Computed values

When the reaction O-Ga(NMe2)2* + H → O-Ga(NMe2)* + HNMe2 (ligand's removal by a hydrogen atom; following O-H* + Ga(NMe2)3 → O-Ga(NMe2)2* + HNMe2; the grafted Ga is bonded to one O and one OH of the surface) on α-cristobalite SiO2(101) terminated by 4.9 non-geminal single silanol groups per nm² (cell cross-section 1.63 nm² parallel to the surface) is calculated with transition-state theory on ωB97M-V//r2SCAN+rVV10 with a CCSD(T) cluster correction (remark: not checked against measurements; the saddle may be that of another motion), the log10 of the reaction rate per free site in s⁻¹ from the gas at 1 Torr and 100 °C is 3.5, the log10 of the reaction rate per free site in s⁻¹ from the gas at 1 Torr and 200 °C is 3.9, the log10 of the reaction rate per free site in s⁻¹ from the gas at 1 Torr and 300 °C is 4.2 and the log10 of the reaction rate per free site in s⁻¹ from the gas at 1 Torr and 400 °C is 4.3.